Simulation summary

## amorphous Ta2O5 with 4.7 OH/nm², reaction [C6H5N]H* + Ru(EtCp)2 → [C6H5N]Ru(EtCp)* + EtCpH (Ru(EtCp)2 = bis(ethylcyclopentadienyl)ruthenium) at a full inhibitor layer of aniline (bound by aniline + OH* → C6H6N* + H2O; 3.9 per nm²), less one molecule per cell,, surface cell area 1.27 nm², p = 10 Pa
transition-state theory on optB88-vdW//r2SCAN+rVV10 results
remark: not checked against measurements; crowded by its periodic images; one patch of a glass that a learned potential made; the slab has a lower form; with estimated vibrations
log10 of the net rate per site in s⁻¹, ignoring competing reactions (150 °C): -22.7
log10 of the net rate per site in s⁻¹, ignoring competing reactions (250 °C): -18.8
log10 of the net rate per site in s⁻¹, ignoring competing reactions (350 °C): -16.2

## Si2 V1 (P6222, #180), silicon-site chlorine
GGA-PBEsol results
remark: not checked against measurements
formation energy relative to that of Cl's most stable site (extreme V-rich limit, where a native defect costs no energy): 0.00 eV
formation energy relative to that of Cl's most stable site (extreme Si-rich limit, where a native defect costs no energy): 1.11 eV
formation energy relative to that of Cl's most stable site (chemical potentials midway between their two extremes): 0.00 eV

## fcc Ni, substitutional silicon impurity
GGA-PBEsol results
remark: the same calculation in RPBE missed its lab check
relaxation volume: -0.2 Å³
slope of the formation energy with tensile biaxial strain in the (111) plane: 4 meV/%
slope of the formation energy with tensile strain under uniaxial stress along [100]: 1 meV/%

## Ir3 La7 (P63mc, #186), r2SCAN-relaxed structure
r2SCAN + Boltzmann transport with a constant relaxation time results
remark: this method missed its lab check on Hall coefficients for a constant mean free path
ordinary weak-field Hall coefficient at 295 K (negative if electron-like) (field along a): 5.99 ×10⁻¹⁰ m³/C
ordinary weak-field Hall coefficient at 295 K (negative if electron-like) (field along c): 7.63 ×10⁻¹⁰ m³/C
ordinary weak-field Hall coefficient at 295 K (negative if electron-like) (averaged over directions): 6.54 ×10⁻¹⁰ m³/C

## amorphous In-Ga-Zn oxide (In:Ga:Zn = 5:1:6), O atom (neighbours Ga at 1.89 Å (which has 5 O), Zn at 1.94 Å (4 O), Zn at 2.07 Å (5 O), In at 2.21 Å (5 O); 3.53 Å from the defect) at interstitial H (charge -1; as H on metal; nearest metals In at 1.9 Å, In at 1.9 Å, In at 2.8 Å, Zn at 3.0 Å and Zn at 3.2 Å)
HSE06 ΔSCF on r2SCAN geometries results
remark: not checked against measurements; a learned potential made the glass; usually not the lowest form at this charge; without the cell's charged background, about 0.2 eV higher per unit of positive charge
core-level O 1s binding-energy shift (relative to its element's mean in the defect-free film): 0.17 eV

## B1 MgO, magnesium-site calcium, neutral point defects, number density 1·10²⁰ cm⁻³
HSE06 (partly with r2SCAN force constants) + T-matrix and Boltzmann transport results
remark: the same calculation in r2SCAN missed its lab check
lattice thermal conductivity at 300 K (free paths limited by boundaries to 20 nm): 17.9 W/(m K)
lattice thermal conductivity at 300 K (free paths limited by boundaries to 100 nm): 29.0 W/(m K)
lattice thermal conductivity at 300 K (free paths limited by boundaries to 1000 nm): 39.6 W/(m K)

## surface step CCHCHC(O)CHC* + O* → CCHC(O)CHCC* + OH* on the (110) face of molybdenum
harmonic transition-state theory on rev-vdW-DF2 results
remark: this method missed its lab check on barriers
log10 of the forward rate constant in s⁻¹ (200 °C, per site at unit coverages): -6.3
log10 of the forward rate constant in s⁻¹ (300 °C, per site at unit coverages): -2.9
log10 of the forward rate constant in s⁻¹ (400 °C, per site at unit coverages): -0.5
log10 of the backward rate constant in s⁻¹ (300 °C, per site at unit coverages): 5.7

## cubic AlP, aluminum-site ruthenium
DD-RSH-CAM results
zero phonon line (electron capture at charge +1): 1.30 eV
relaxation energy (electron capture at charge +1): 0.27 eV
mean phonon energy (electron capture at charge +1): 39 meV
lower bound on the Huang Rhys factor (electron capture at charge +1): 7.0
classical barrier to nonradiative capture (electron capture at charge +1): 0.95 eV
emission peak if radiative (electron capture at charge +1): 1.02 eV

## the Σ3 (111)[1-10] symmetric tilt grain boundary in bcc W, pulled along its normal at 0 K with the lateral lattice held, 30-site bicrystal 4.5 Å across at its narrowest with boundaries 14 Å apart, 520 eV cutoff, strain counted from the clean bicrystal's length, tension positive
RPBE results
normal stress (at 18% strain): 38.9 GPa
normal stress (at 21% strain): 41.2 GPa
normal stress (at 22.5% strain): 41.9 GPa
normal stress (at 23.25% strain): 42.2 GPa

## bare Ir(111), surface Ir atom (bonded to 9 Ir, and to Ru of the adsorbate; 0.1 Å above the adsorbate-free surface's top heavy atom; one of 3 alike) beside the adsorbed product of the step RuCp2 → Ru(C5H5)* + C5H5*, coverage 0.98 per nm²
r2SCAN ΔSCF on r2SCAN+rVV10 geometries results
remark: its lab check passed, but had no case like this; the product may have lower forms
core-level Ir 4f7/2 binding energy (from the Fermi level, calibrated to one measured line): 60.52 eV
core-level Ir 4f7/2 binding-energy shift (relative to the substrate's own line): -0.29 eV
initial-state part of the Ir 4f7/2 shift (relative to the substrate's own line): -0.28 eV
final-state (screening) part of the Ir 4f7/2 shift (relative to the substrate's own line): -0.01 eV

## bare NiSi(010), in the setting Pnma, whose b is the shortest axis, C atom (bonded to 3 H and In; one of 2 alike) of intact adsorbed InMe3, coverage 0.89 per nm²
PBEsol ΔSCF on r2SCAN+rVV10 geometries results
remark: not checked against measurements; the thin slab distorts; the surface is metastable, as it has a lower form; partly dissociated, with a bond stretched by over 18%; at best metastable, as a reacted form is lower
core-level C 1s binding-energy shift (relative to C bonded to 3 H and In in gaseous InMe3, after adding the adsorbate-free surface's work function): -1.35 eV

## H-covered Si(111), reaction SiCl2(g) + H* → SiHCl2* (insertion in a surface bond) at a surface Si atom, 1.15 nm² cell
RPBE//r2SCAN+rVV10 results
remark: not checked against measurements
activation barrier (from the adsorbed state): 0.62 eV
transition-state energy (relative to the separated reactants): 0.72 eV
reverse barrier: 1.81 eV
overall barrier (largest rise from any state to a later one): 0.72 eV

## magnesium-doped ZrO2 in the polar Pca2_1 phase, Mg on 3.12% of cation sites with compensating V_O on 1.56% of O sites, (111)-oriented film, ε = -2% (biaxial), one Zr31MgO63 special quasirandom structure, monodomain, x1 along the long cell axis, x3 along P referenced to fluorite
LDA results
remark: not checked against measurements
piezoelectric constant e33: -2.32 C/m²
piezoelectric constant e31: -0.79 C/m²
piezoelectric constant e32: -1.89 C/m²
piezoelectric constant e15: -0.12 C/m²
piezoelectric constant e24: 0.79 C/m²

## gaseous Al(CH3O)I2
PBE0-D3(BJ) results
Al-O distance (centre to ligand): 1.669 Å
shortest Al-I distance (centre to ligand): 2.445 Å
longest Al-I distance (centre to ligand): 2.459 Å
intrinsic atomic orbital charge on the central Al: 0.84 e
Bader charge on the central Al: 2.30 e

## N1 Ta1 (P-6m2, #187), WC-type, (10-11)[-12-10] shear, other stress components relaxed
r²SCAN results
remark: this method missed its lab check
ideal shear strength (first peak of the true stress): 31.6 GPa
ratio of the ideal strength to the shear modulus: 0.132

## the reaction CF3C(O)2CHC(O)CF(O)O* → CF3C(O)2CHC(O)CFO* + O* on Cu(111)
optB88-vdW//rev-vdW-DF2 results
remark: not checked against measurements
reaction energy (each species adsorbed separately): -0.67 eV

## Hf2Si(110)-Hf (CuAl2 prototype), flat clean surface, cleaved so that the top layer lies 0.87 Å above the next layer, (Si), 1×1 cell
r²SCAN results
relaxation of the top interlayer spacing (negative if it contracts): -27.5 %

## bare Ru(0001) surface, reaction [C4H9S]* + Hf(OiPr)4 → OiPr* + [C4H9S]Hf(OiPr)3 (Hf(OiPr)4 = tetraisopropoxohafnium) at a full inhibitor layer of butanethiol (bound by BuSH → C4H9S* + ½ H2; 5.7 per nm²), surface cell area 1.57 nm², p = 10 Pa
transition-state theory on optB88-vdW//r2SCAN+rVV10 results
remark: not checked against measurements; a structure isn't fully relaxed; a surface atom is drawn up, over an unknown barrier; an inhibitor lifts off the surface, over an unknown barrier; from a constrained structure, not a true saddle; the final products' energy is unknown; with estimated vibrations
log10 of the net rate per site in s⁻¹, ignoring competing reactions (150 °C): -69.7
log10 of the net rate per site in s⁻¹, ignoring competing reactions (250 °C): -57.3
log10 of the net rate per site in s⁻¹, ignoring competing reactions (350 °C): -48.8

## amorphous oxide of In and Zn in the atomic ratio 1:2, O atom (bonded to 2 In and 2 Zn; 3.07 Å from the defect) (the higher in coupling of 2 such) at interstitial H (charge -1; as a hydroxyl; nearest metals Zn at 2.4 Å, In at 2.4 Å, In at 2.8 Å, Zn at 3.0 Å and In at 3.0 Å)
LAK on r2SCAN geometries results
remark: such values missed their lab check; a learned potential made the glass; it may ionize in a larger cell; metals trap two of the electrons, and in HSE06 such forms are almost never as stable as charge +1
quadrupole coupling C_Q of ¹⁷O: 2.31 MHz

## amorphous SiO2 with 4.1 OH groups/nm², C atom (in C16H41HfN4; bonded to 3 H and C; C-C 1.52 Å) of reacted Hf(NEt2)4 (turned into C16H41HfN4 (with H from the slab, on O)), at a coverage of 0.34/nm²
r2SCAN on r2SCAN+rVV10 geometries results
remark: one small patch, and a learned potential made the glass; the surface is metastable, as it has a lower form; other products may be lower
Bader charge of C (ground state): -0.03 e
Bader charge of C (with the core hole, counting its charge): -1.11 e
adsorbate's gain of Bader electrons with the core hole (which overstates the charge transfer): 0.05

## gas-phase dissociative ionization e⁻ + GaMe2(acac) → GaMe2⁺ + acac + 2 e⁻, acac: acetylacetonato
r2SCAN-D4//ωB97X-D3(BJ) results
remark: not checked against measurements
thermochemical threshold energy at 0 K: 10.61 eV

## α-AlF3 (01-12) surface with one additional AlF3 unit on it, ligand transfer F* + SiHCl(CH3)2 → H* + SiFCl(CH3)2, which hands H to the added Al atom (originally bonded to 5 F), 1.92 nm² supercell
r2SCAN+rVV10 results
remark: not checked against measurements
adsorption energy before reaction (negative if bound): -1.08 eV
reaction energy (from the separated reactants to the separated products): 0.28 eV
reaction energy (from the separated reactants to the adsorbed products, before desorption): -1.07 eV
desorption energy of the gaseous product: 1.35 eV

## Al_5/Gr, unreacted with the surface
r2SCAN+rVV10 results
remark: this method missed its lab check; a larger cell may hold a lower, longer shape
energy of the heaped or upright form less the flat-lying form: 0.14 eV

## loss of one H atom from adsorbed SiH3I to the surface, forming SiH2I* and H*, on Si-terminated NiSi2(111)
harmonic transition-state theory on optB88-vdW//rev-vdW-DF2 results
remark: the same calculation in rev-vdW-DF2 missed its lab check on barriers
log10 of the forward rate constant in s⁻¹ (200 °C): 7.3
log10 of the forward rate constant in s⁻¹ (300 °C): 8.2
log10 of the forward rate constant in s⁻¹ (400 °C): 8.7
log10 of the backward rate constant in s⁻¹ (300 °C, per site at unit coverages): 1.8
log10 of the reaction probability per collision from the gas (300 °C): -3.7